First-principles data

Within rev-vdW-DF2, an ordered monolayer of the sulfonic acid C10H5F17O3S (R-SO3H → RSO3* + ½ H2, R = 1H,1H,2H,2H-perfluorodecyl) on bare Cu(111) surface (coverage 3.04 molecules nm⁻², 1 per surface cell) (remark: this kind of calculation missed its lab check; such changes were mostly too negative) is found to have a work function change upon coating of -0.01 eV.